Computed values

[TASK] monoclinic Al6SbAs5 in No. 8, in the unit cell of Ga6SbAs5: theoretical band gap = 0.42 eV
[TM] cubic Zr6AgIn in No. 200: electronic density of states near the Fermi level (within about 0.4 eV) = 0.995 states/eV per atom
[r2SCAN] MnS2 in Pa-3: lowest zone-center optical phonon frequency (negative if imaginary) = 188.0 cm^-1
[PBEsol] rhombohedral Y3ScC2 in No. 166: elastic stiffness coefficient c33 = 101.8 GPa, elastic stiffness coefficient c44 = 12.10 GPa, highest Γ-point phonon frequency of the simulation cell = 517.9 cm^-1, ΔE_mix vs. R-3m Y2C and R-3m Sc2C = 16.28 meV atom⁻¹, Poisson's ratio from the Hill-averaged bulk and shear moduli = 0.307, polycrystalline longitudinal sound velocity = 4.841 km s⁻¹
[DD-RSH-CAM] cubic RbLiS in No. 216: theoretical band gap = 4.33 eV
[PBEsol] monoclinic GaAl5P5As in No. 8, (001)-plane biaxial strain: +1% (remark: without LO-TO splitting): top zone-centre optical mode = 434 cm^-1
[GAM] cubic Ru3NbN4 in No. 221 (remark: doubtful; without LO-TO splitting): top zone-centre optical mode = 275 cm^-1
[PET-OMat-S (machine-learned potential)] Ni3Ag3O4 in R-3m: elastic stiffness coefficient c11 = 51.71 GPa, elastic stiffness coefficient c12 = 34.99 GPa, elastic stiffness coefficient c13 = 19.80 GPa, elastic stiffness coefficient c33 = 39.94 GPa, elastic stiffness coefficient c44 = -0.26 GPa